First-principles data

1. RhBa4AsI2 (P2/m): HSE06 computed bandgap energy 1.2 eV
2. PtBaLi2Cl8 (P-1): HSE06 computed bandgap energy 2.7 eV
3. ZrTlKS3 (P2_1/m): HSE06 computed bandgap energy 1.7 eV
4. BiSr2SbSe5 (Cmc2_1): r2SCAN+rVV10 computed bandgap energy 0.2 eV
5. Na5MoO5 (C2/m): r2SCAN+U computed bandgap energy 1.4 eV
6. PdLi2P4O12 (P-1): HSE06 computed bandgap energy 4.1 eV
7. Au2ZnO4 (I4_1/a): r²SCAN computed bandgap energy 1.7 eV
8. Cu3NaK4F12 (Im-3m): HSE06 computed bandgap energy 1.1 eV
9. HfSc2MgS6 (R3): HSE06 computed bandgap energy 2.6 eV
10. Dy3InS6 (Pnnm): HSE06 (remark: 4f levels left out) computed bandgap energy 1.8 eV
11. WRb2ClF6 (P1): r2SCAN+U computed bandgap energy 2.1 eV
12. RaAgAmSe3 (Cmcm): r2SCAN+rVV10 computed bandgap energy 0.0 eV
13. Cu2RbCs2Br6 (C2/m): HSE06 computed bandgap energy 0.0 eV
14. CaAgAsO4 (I-4): HSE06 computed bandgap energy 3.5 eV
15. Ga8Co4Sr (I4/mmm): r²SCAN computed bandgap energy 0.0 eV
16. SmCaCsCl6 (P-31c): HSE06 (remark: 4f levels left out) computed bandgap energy 6.8 eV
17. Au3Sc (Pmmn): r²SCAN computed bandgap energy 0.0 eV
18. RuNiLiNa3O6 (C2): r2SCAN+U computed bandgap energy 0.9 eV
19. Ba2Cm(BO3)2Cl (P2_1/m): HSE06 computed bandgap energy 5.1 eV
20. La2YAuTe5 (Cmc21): r2SCAN+rVV10 computed bandgap energy 0.2 eV
21. GaScTe3 (Pnma): HSE06 computed bandgap energy 1.3 eV
22. SmNaCs2Br6 (Fm-3m): HSE06 (remark: 4f levels left out) computed bandgap energy 5.4 eV
23. CuMnHf4P2 (Pm): r²SCAN computed bandgap energy 0.0 eV
24. NpFrS2 (P6_3/mmc): HSE06 computed bandgap energy 1.4 eV
25. ordered Rb0.5K1.5PtAs (Pm): HSE06 computed bandgap energy 0.0 eV
26. Y4Ga2C (I4/mmm): r²SCAN computed bandgap energy 0.0 eV
27. In3Fe (P4_2/mnm): HSE06 computed bandgap energy 0.0 eV
28. ZnNiPdF6 (P-31c): HSE06 computed bandgap energy 3.7 eV
29. Cu2DyGdO4 (P-3m1): HSE06 (remark: 4f levels left out) computed bandgap energy 3.9 eV
30. Ag5KF6 (C2/m): HSE06 computed bandgap energy 2.0 eV
31. ZnK2GeTe4 (I-42m): r2SCAN+rVV10 computed bandgap energy 0.6 eV
32. Ir2RhFe (I-4m2): r²SCAN computed bandgap energy 0.0 eV